[hybrid DFT (HSE06)] HfO2 (Pca21), Al on Hf's site next to F on O's site, charge +1, spin 1/2, on the O site with 3 Hf at a mean 2.10 Å, about C1 symmetry, nucleus: O with 1 Al at 1.89 Å and 2 Hf at 2.30 to 2.55 Å, with the most spin (remark: a lower, rearranged state exists; the electron may be partly the host's own): integrated p spin density inside the atomic PAW sphere = 0.564 electrons
[hybrid DFT (HSE06)] theta-aluminum oxide, complex formed by a Si-on-Al substitution and a Ga-on-Al substitution (Si_Al–Ga_Al), charge 0, spin 1/2, on the Al site with 4 O at a mean 1.77 Å and the Al site with 4 O at a mean 1.77 Å, about C1 symmetry, nucleus: O with 1 Si at 1.66 Å, 1 Al at 1.80 Å and 1 Ga at 1.95 Å, 1.66 Å from the atom with the most spin (remark: this charge is never the stable one): integrated p spin density inside the atomic PAW sphere = 0.094 electrons
[hybrid DFT (HSE06)] magnesia, Pt-on-Mg substitution (Pt_Mg), charge -1, spin 1/2, about D4h symmetry, nucleus: O with 5 Mg at 1.99 to 2.13 Å and 1 Pt at 2.25 Å, 2.25 Å from the atom with the most spin, mean of 4 alike: integrated p spin density inside the atomic PAW sphere = 0.054 electrons
[hybrid DFT (HSE06)] cubic yttria, complex formed by an Y-site vacancy and a N-on-O substitution (V_Y–N_O), charge -1, spin 1/2, on the Y site with 6 O at a mean 2.28 Å, about C1 symmetry, nucleus: N with 1 O at 1.38 Å and 2 Y at 2.41 to 2.55 Å, part of the defect and with the most spin (remark: this charge is never the stable one): integrated p spin density inside the atomic PAW sphere = 0.464 electrons
[hybrid DFT (HSE06)] hafnium orthosilicate (I4₁/amd), complex formed by a F-on-O substitution and a B-on-Si substitution (F_O–B_Si), charge -1, spin 1/2, about Cs symmetry, nucleus: O with 1 B at 1.46 Å and 2 Hf at 2.09 to 2.21 Å, 1.46 Å from the atom with the most spin, mean of 2 alike (remark: this charge is never the stable one): integrated p spin density inside the atomic PAW sphere = 0.019 electrons
[hybrid DFT (HSE06)] monoclinic zirconium dioxide, complex formed by a Hf-on-Zr substitution and a C-on-O substitution (Hf_Zr–C_O), charge +3, spin 1/2, on the O site with 3 Zr at a mean 2.09 Å, about C1 symmetry, nucleus: O with 3 Zr at 2.14 to 2.20 Å and 1 Hf at 2.30 Å, 2.54 Å from the atom with the most spin: integrated p spin density inside the atomic PAW sphere = 0.013 electrons
[hybrid DFT (HSE06)] HZO (Pc), Ag-on-Hf substitution (Ag_Hf), polar orthorhombic phase, Hf and Zr in alternate (001) planes, charge -2, spin 1/2, about C1 symmetry, nucleus: O with 1 Hf at 2.01 Å, 1 Zr at 2.10 Å and 1 Ag at 2.16 Å, 2.16 Å from the atom with the most spin: integrated p spin density inside the atomic PAW sphere = 0.108 electrons
[hybrid DFT (HSE06)] gallium(III) nitride, complex formed by a Sn-on-Ga substitution and a Mn-on-Ga substitution (Sn_Ga–Mn_Ga), charge 0, spin 5/2, about C1 symmetry, nucleus: N with 2 Ga at 1.92 to 1.93 Å, 1 Sn at 2.00 Å and 1 Mn at 2.09 Å, 2.09 Å from the atom with the most spin: integrated p spin density inside the atomic PAW sphere = 0.016 electrons